Simulation summary

r²SCAN predicts that S replacing O (next to 2 Ta) in NaBa3Ta2O9 (P-3m1, No. 164) (on 1 of 18 sublattice sites) (remark: doubtful) has an energy of substitution of 2.75 eV.
GGA-PBEsol predicts that Zn substituting for Fe in HfCrFeAl (F-43m) (1 in 8) has an energy of substitution of 1.49 eV.